## triclinic Sr6Au9Ag3Al10Cd2 (P1), middle pair
BEEF-vdW results
remark: doubtful: it includes the strain energy of another functional's geometry
pair interaction energy E_int (negative values indicate attraction): -0.015 eV

## orthorhombic Ti4Ag2Al9Fe (Cmmm), middle pair
HSE06 hybrid DFT results
remark: doubtful: it includes the strain energy of another functional's geometry
pair interaction energy E_int (negative values indicate attraction): 0.174 eV

## Mg7CoGe6O21 (P-1), close pair
r2SCAN meta-GGA results
remark: doubtful: the cells may be in different spin or electronic states, so their differences needn't come from the stated change
pair interaction energy E_int (negative values indicate attraction): -2.147 eV

## monoclinic TiIn7As5Sb3 (Cm), middle pair
r2SCAN+D3(BJ) results
remark: doubtful: it includes the strain energy of another functional's geometry
pair interaction energy E_int (negative values indicate attraction): 0.236 eV

## orthorhombic Mg4MnNi7 (Cmm2), closely spaced dopants
HISS results
remark: doubtful: it includes the strain energy of another functional's geometry
pair interaction energy E_int (negative values indicate attraction): 4.092 eV

## Zr2Sc16As6P9S3 (P1), close pair
r2SCAN meta-GGA results
remark: doubtful: the reference from which the result counts may be unsound
pair interaction energy E_int (negative values indicate attraction): -0.223 eV

## triclinic Al7SiP6As2 (P1), closely spaced dopants
r2SCAN meta-GGA results
remark: doubtful: the reference from which the result counts may be unsound
pair interaction energy E_int (negative values indicate attraction): 0.067 eV

## monoclinic Cu5Si10Ge2P13 (Cm), two solute atoms far from each other
r2SCAN+D3(BJ)-ATM results
pair interaction energy E_int (negative values indicate attraction): -0.336 eV